1. monoclinic Ti-Bi compound TiBi4 [No. 15], Hf_Ti, 1 in 6: DFT (PBEsol) substitution energy E_sub 0.25 eV
2. Cu3Au-type Pd3Sn, Ga_Sn, 1 in 8: HSE06 hybrid DFT substitution energy E_sub 0.24 eV
3. monoclinic barium aluminum telluride (Ba2AlTe4) [No. 11], I_Te (site 1 of 3), 1 in 16: DFT (PBEsol) (remark: doubtful) substitution energy E_sub -0.33 eV
4. orthorhombic zinc vanadium oxide (ZnVO3) [No. 63], P_O (4-fold site), 1 in 18: DFT (PBEsol) substitution energy E_sub 4.67 eV
5. monoclinic Sc-Fe-Ga compound ScFe6Ga6 [No. 12], Al_Ga (site 2 of 3), 1 in 12: r2SCAN+rVV10 (remark: doubtful: it includes the strain energy of another functional's geometry) substitution energy E_sub -0.17 eV
6. AgP2VS6, Sb_P in a sheet, 1 in 4: r2SCAN+D3(BJ)-ATM (remark: not the ground state) substitution energy E_sub 1.54 eV
7. orthorhombic barium orthosilicate, Y_Ba (7-fold site), 1 in 8: DFT (PBEsol) substitution energy E_sub 1.46 eV
8. GeSe2 [I-42d], Bi substituting for Ge, 1 in 16: PBEsol+D3 (remark: doubtful: it includes the strain energy of another functional's geometry) substitution energy E_sub 1.35 eV
9. tetragonal AsB5N2P2 [I-4m2], zinc dopant on a boron site (next to 2 N), on 1 of 25 sublattice sites: TM (remark: doubtful: it includes the strain energy of another functional's geometry) substitution energy E_sub 0.38 eV
10. LaAt3, I_At (2-fold site) in a sheet, 1 in 24: r2SCAN meta-GGA substitution energy E_sub -0.18 eV
11. triclinic In2Al4As3Sb3 [No. 1], P_As (next to 3 Al and 1 In), 1 in 6: DFT-LDA (remark: doubtful: it includes the strain energy of another functional's geometry) substitution energy E_sub -0.03 eV
12. orthorhombic Ta-Zn-Al compound Ta2Zn3Al3 [No. 47], Ga_Zn (next to 4 Al, 4 Ta and 4 Zn), 1 in 12: r2SCAN meta-GGA substitution energy E_sub 0.20 eV
13. tetragonal Ag2SbAlTe4 [No. 82], Pb_Ag (site 2 of 2), 1 in 10: DFT-LDA (remark: doubtful: it includes the strain energy of another functional's geometry) substitution energy E_sub 0.76 eV
14. hexagonal calcium iridium oxide (Ca5Ir3O12) [No. 189], Co_Ir, 1 in 6: DFT (PBEsol) (remark: doubtful: the cells may be in different spin or electronic states, so their differences needn't come from the stated change) substitution energy E_sub 0.13 eV
15. triclinic copper molybdenum oxide (Cu3Mo2O9) [No. 2], Br_O (site 3 of 9), 1 in 18: vdW-DF-cx (remark: doubtful: it includes the strain energy of another functional's geometry) substitution energy E_sub 1.70 eV
16. orthorhombic calcium manganese selenide (Ca2MnSe3) [No. 63], Ga_Mn, 1 in 6: DFT (PBEsol) substitution energy E_sub 0.03 eV
17. ε-Fe2N-type ditungsten carbide, Sb_W, 1 in 18: PET-MAD-S 1.6 (machine-learned potential) substitution energy E_sub 4.43 eV
18. rhombohedral lead ruthenium zirconium oxide (PbRu2ZrO6) [No. 146], Ag_Pb, 1 in 4: vdW-DF2 (remark: doubtful: it includes the strain energy of another functional's geometry) substitution energy E_sub 1.28 eV
19. tetragonal Ti-Ir-Ga compound TiIr2Ga [No. 123], Sn_Ga, 1 in 8: r2SCAN-L (remark: doubtful: it includes the strain energy of another functional's geometry) substitution energy E_sub 1.13 eV
20. monoclinic Ru2As3P [No. 6], Re_Ru (next to 5 As and 1 P), 1 in 8: SevenNet-0 (machine-learned potential) substitution energy E_sub 0.75 eV
21. triclinic niobium molybdenum oxide (Nb2MoO8) [No. 1], Sn_Nb (site 2 of 2), 1 in 6: r2SCAN meta-GGA (remark: doubtful) substitution energy E_sub 6.10 eV
22. tetragonal cesium silver chloride (CsAgCl3) [No. 139], Ba_Cs, 1 in 6: rev-vdW-DF2 substitution energy E_sub -3.15 eV
23. MgPb5SSe5 [P2/m], P substituting for Se (next to 6 Pb), 1 in 10: HSE06 hybrid DFT substitution energy E_sub 1.97 eV
24. pyrite iridium oxide, Co_Ir, 1 in 16: HSE06 hybrid DFT (remark: doubtful: it includes the strain energy of another functional's geometry) substitution energy E_sub -0.71 eV
25. monoclinic thallium zirconium sulfide (Tl2ZrS3) [No. 11], Sb_Zr, 1 in 4: r2SCAN+rVV10+SOC substitution energy E_sub 5.15 eV
26. Hf2ZrTaS8 [P2/m], La substituting for Hf (site 1 of 2), 1 in 4: PET-OMAD-S (machine-learned potential) (remark: doubtful: it includes the strain energy of another functional's geometry) substitution energy E_sub 1.80 eV
27. 6H-barium ruthenate [No. 194], Y_Ba (site 1 of 2), 1 in 6: r2SCAN meta-GGA substitution energy E_sub -0.98 eV
28. monoclinic hafnium zirconium niobium nitride (HfZr2NbN4) [No. 10], C_N (next to 2 Hf, 1 Nb and 3 Zr), 1 in 16: HSE06 hybrid DFT substitution energy E_sub 1.15 eV
29. FePd3 [P63/mmc], Co substituting for Fe, 1 in 6: r2SCAN meta-GGA substitution energy E_sub 0.71 eV
30. orthorhombic lanthanum tantalate, Pt_Ta, 1 in 4: optB88-vdW (remark: doubtful: it includes the strain energy of another functional's geometry) substitution energy E_sub 9.95 eV
31. tetragonal barium ruthenium nitride (Ba2RuN2) [No. 139], La_Ba, 1 in 10: r2SCAN meta-GGA substitution energy E_sub -0.75 eV
32. Cd2Hg2SeTe3 [P-4m2], Ga substituting for Hg, 1 in 8: r2SCAN+D3(BJ)-ATM (remark: doubtful: it includes the strain energy of another functional's geometry) substitution energy E_sub 0.19 eV